Calculated properties

At the PET-OMat-S (machine-learned potential) level, C$_{4}$Mo$_{3}$W (space group Cm) shows a polycrystalline transverse sound velocity of 3.222 km/s and a Debye temperature Θ$_{D}$ from the average sound velocity of 474.9 K.

According to DFT-r2SCAN, GaSe$_{4}$Ta (space group P2/c) has a polycrystalline transverse sound velocity of 1.867 km/s and a Debye temperature Θ$_{D}$ from the average sound velocity of 209.9 K.

According to DFT-PBEsol, Al$_{2}$MgS$_{3}$Se (space group Cm) has a polycrystalline transverse sound velocity of 2.811 km/s and a Debye temperature Θ$_{D}$ from the average sound velocity of 332.0 K.

According to DFT-PBEsol, Mg$_{3}$Se$_{4}$Zn (space group Cm) has a polycrystalline transverse sound velocity of 2.104 km/s and a Debye temperature Θ$_{D}$ from the average sound velocity of 240.3 K.

According to DFT-HSE06, PtW (space group Pmma) has a polycrystalline transverse sound velocity of 2.871 km/s and a Debye temperature Θ$_{D}$ from the average sound velocity of 385.3 K.

At the PET-OMat-S (machine-learned potential) level, Nb$_{6}$TiZr$_{2}$ (space group Fmmm) shows a polycrystalline transverse sound velocity of 1.555 km/s and a Debye temperature Θ$_{D}$ from the average sound velocity of 196.3 K.

According to DFT-PBEsol, CdNaS$_{2}$Tl (space group C2/m) has a polycrystalline transverse sound velocity of 1.573 km/s and a Debye temperature Θ$_{D}$ from the average sound velocity of 178.7 K.

According to DFT-PBEsol, Ba$_{3}$Hf$_{2}$S$_{2}$Se$_{6}$Sr (space group C2) has a polycrystalline transverse sound velocity of 1.568 km/s and a Debye temperature Θ$_{D}$ from the average sound velocity of 166.0 K.

According to DFT-PBEsol, HfO$_{8}$SiSn$_{2}$ (space group Cmmm) has a polycrystalline transverse sound velocity of 3.933 km/s and a Debye temperature Θ$_{D}$ from the average sound velocity of 585.7 K.

According to HISS, GeH$_{3}$Rb (space group P2$_{1}$/m) has a polycrystalline transverse sound velocity of 1.521 km/s and a Debye temperature Θ$_{D}$ from the average sound velocity of 188.5 K.

According to DFT-PBEsol, Al$_{5}$GaN$_{5}$P (space group R3) has a polycrystalline transverse sound velocity of 5.076 km/s and a Debye temperature Θ$_{D}$ from the average sound velocity of 735.4 K.

According to DFT-PBEsol, CrW$_{3}$ (space group Cmmm) has a polycrystalline transverse sound velocity of 2.931 km/s and a Debye temperature Θ$_{D}$ from the average sound velocity of 397.6 K.

According to PET-OMAD-S (machine-learned potential), Cu$_{2}$In$_{2}$STe$_{3}$ (space group C2) has a polycrystalline transverse sound velocity of 1.819 km/s and a Debye temperature Θ$_{D}$ from the average sound velocity of 202.0 K.

At the DFT-PBEsol level, Cs$_{3}$HIRbTe (space group I4mm) shows a polycrystalline transverse sound velocity of 1.135 km/s and a Debye temperature Θ$_{D}$ from the average sound velocity of 107.0 K.

At the DFT-PBEsol level, WPd2 (space group Immm) shows a polycrystalline transverse sound velocity of 2.851 km/s and a Debye temperature Θ$_{D}$ from the average sound velocity of 388.2 K.

At the DFT-PBEsol level, In2GaAl2P5 (space group I-4m2) shows a polycrystalline transverse sound velocity of 3.259 km/s and a Debye temperature Θ$_{D}$ from the average sound velocity of 384.4 K.

At the MACE-MPA-0 (machine-learned potential) level, Ag$_{3}$Nb$_{8}$Pd (space group C2/m) shows a polycrystalline transverse sound velocity of 2.530 km/s and a Debye temperature Θ$_{D}$ from the average sound velocity of 324.1 K.

At the DFT-PBEsol level, MnNb$_{2}$Zr (space group Immm) shows a polycrystalline transverse sound velocity of 2.490 km/s and a Debye temperature Θ$_{D}$ from the average sound velocity of 327.3 K.

According to HISS, RbCdIrBr5Cl (space group P1) has a polycrystalline transverse sound velocity of 1.237 km/s and a Debye temperature Θ$_{D}$ from the average sound velocity of 127.3 K.

At the DFT-r2SCAN level, Be$_{4}$CdSSe$_{4}$ (space group Imm2) shows a polycrystalline transverse sound velocity of 3.151 km/s and a Debye temperature Θ$_{D}$ from the average sound velocity of 393.4 K.

According to DFT-PBEsol, AlGaHgSc (space group Pmmm) has a polycrystalline transverse sound velocity of 2.523 km/s and a Debye temperature Θ$_{D}$ from the average sound velocity of 318.6 K.

According to HSE12, Cd$_{3}$MgS$_{2}$Te$_{2}$ (space group Amm2) has a polycrystalline transverse sound velocity of 1.851 km/s and a Debye temperature Θ$_{D}$ from the average sound velocity of 200.7 K.

At the PET-OMat-S (machine-learned potential) level, As$_{3}$Ga$_{2}$In$_{2}$Sb (space group Cmm2) shows a polycrystalline transverse sound velocity of 2.284 km/s and a Debye temperature Θ$_{D}$ from the average sound velocity of 248.3 K.

At the DFT-PBEsol level, Ba$_{3}$O$_{9}$Sc$_{4}$ (space group R$\bar{3}$m) shows a polycrystalline transverse sound velocity of 3.522 km/s and a Debye temperature Θ$_{D}$ from the average sound velocity of 483.4 K.

According to DFT-HSE06, La6Sc2SO (space group Fm-3m) has a polycrystalline transverse sound velocity of 2.285 km/s and a Debye temperature Θ$_{D}$ from the average sound velocity of 242.0 K.

According to PET-OMAD-S (machine-learned potential), Mg4Cu3AgSb4 (space group P-43m) has a polycrystalline transverse sound velocity of 2.296 km/s and a Debye temperature Θ$_{D}$ from the average sound velocity of 279.8 K.

According to PET-OMAD-S (machine-learned potential), Cd$_{5}$SSe$_{2}$Te$_{2}$ (space group P1) has a polycrystalline transverse sound velocity of 1.593 km/s and a Debye temperature Θ$_{D}$ from the average sound velocity of 172.6 K.

At the PET-MAD-S 1.6 (machine-learned potential) level, GeSi$_{3}$Ti$_{4}$ (space group Cm) shows a polycrystalline transverse sound velocity of 4.176 km/s and a Debye temperature Θ$_{D}$ from the average sound velocity of 558.1 K.

According to BEEF-vdW, Cd$_{2}$HgMgTe$_{4}$ (space group Pm) has a polycrystalline transverse sound velocity of 1.488 km/s and a Debye temperature Θ$_{D}$ from the average sound velocity of 149.3 K.

At the revPBE0 level, Cd1 S1 Se1 Te2 Zn3 (space group Cm, No. 8) shows a polycrystalline transverse sound velocity of 2.118 km/s and a Debye temperature Θ$_{D}$ from the average sound velocity of 234.9 K.

According to DFT-HSE06, GaLaOSSe (space group P2$_{1}$/m) has a polycrystalline transverse sound velocity of 2.508 km/s and a Debye temperature Θ$_{D}$ from the average sound velocity of 310.5 K.

According to PET-OMat-S (machine-learned potential), Au$_{4}$Ge$_{3}$Sc$_{4}$Sn (space group P$\bar{4}$3m) has a polycrystalline transverse sound velocity of 2.061 km/s and a Debye temperature Θ$_{D}$ from the average sound velocity of 248.1 K.